Simulation summary

Compound & Symmetry & Functional & Magnetization M [μB per atom] \\
\hline
V$_{3}$ZrS$_{5}$Te$_{3}$ & P3m1 & r2SCAN+D3(BJ) & 0.31 \\